Calculated properties

formula & space group & system & method & remark & result \\
\hline
hexagonal Al3Cu2La & P6/mmm & neutral Al antisite on the Cu site, 72 atoms per supercell & SOGGA & - & density of electronic states g(E) within roughly 0.4 eV on either side of the Fermi level 0.323 states/eV per atom \\
MnCo3B2 & Fmm2 & - & HISS & - & density of electronic states g(E) within roughly 0.4 eV on either side of the Fermi level 0.163 states/eV per atom; spin polarization P close to the Fermi level -5.71 %; largest atomic spin magnetic moment 3.475 Bohr magnetons \\
Ba3Sc2TaO9 & P-3m1 & neutral Ba-on-Sc antisite, 30-atom cell & DFT (PBEsol) & - & density of electronic states g(E) within roughly 0.4 eV on either side of the Fermi level 0.346 states/eV per atom \\
C40 TiSi2 & P6_222 & - & DFT (PBEsol) & - & density of electronic states g(E) within roughly 0.4 eV on either side of the Fermi level 0.425 states/eV per atom \\
D022 Al3Nb & I4/mmm & Re substituting for Nb, on 1 of 9 sublattice sites & rMS-RPBEl & - & density of electronic states g(E) within roughly 0.4 eV on either side of the Fermi level 0.228 states/eV per atom \\
Nb12InSb3 & Pmmm & neutral In-on-Nb antisite (site 5 of 5), 32-atom cell & DFT (r2SCAN) & doubtful: the average over energy may be far from the value at the Fermi level itself, and can even change the other way & density of electronic states g(E) within roughly 0.4 eV on either side of the Fermi level 0.705 states/eV per atom \\
orthorhombic Mo6WTa5 & Immm & neutral interstitial O, 24 atoms per supercell & vdW-DF-cx & - & density of electronic states g(E) within roughly 0.4 eV on either side of the Fermi level 0.554 states/eV per atom \\
orthorhombic Al3MoNb12 & Pmmm & neutral Al-site vacancy (site 1 of 2), 32 atoms per supercell & DFT (PBEsol) & - & density of electronic states g(E) within roughly 0.4 eV on either side of the Fermi level 1.062 states/eV per atom \\
Sc2C & P-3m1 & - & r2SCAN+D3(BJ) & - & density of electronic states g(E) within roughly 0.4 eV on either side of the Fermi level 0.728 states/eV per atom \\
orthorhombic Ga3Ir4ScLa2 & C222 & Ag substituting for Ir (site 3 of 3), on 1 of 12 sublattice sites & hybrid DFT (HSE06) & - & density of electronic states g(E) within roughly 0.4 eV on either side of the Fermi level 0.429 states/eV per atom \\
tetragonal PdPt4V5 & P4/mmm & - & HSE03 & - & density of electronic states g(E) within roughly 0.4 eV on either side of the Fermi level 0.521 states/eV per atom \\
monoclinic Cu2Ag5 & C2/m & - & GAM & - & density of electronic states g(E) within roughly 0.4 eV on either side of the Fermi level 0.283 states/eV per atom \\
Ni5Cu3In4 & P2/m & - & r2SCAN+rVV10 & - & density of electronic states g(E) within roughly 0.4 eV on either side of the Fermi level 0.487 states/eV per atom \\
rhombohedral La8AsTe4S3 & R-3m & neutral As self-interstitial, 32 atoms per supercell & rev-vdW-DF2 & - & density of electronic states g(E) within roughly 0.4 eV on either side of the Fermi level 0.408 states/eV per atom \\
tetragonal AlNi9Ge2 & P4/mmm & - & DFT (r2SCAN) & - & density of electronic states g(E) within roughly 0.4 eV on either side of the Fermi level 0.599 states/eV per atom; spin polarization P close to the Fermi level -32.15 %; largest atomic spin magnetic moment 0.345 Bohr magnetons \\
orthorhombic Ti2CaO4 & Cmcm & Pt substituting for Ca, on 1 of 6 sublattice sites & GFN1-xTB (tight binding) & - & density of electronic states g(E) within roughly 0.4 eV on either side of the Fermi level 0.846 states/eV per atom \\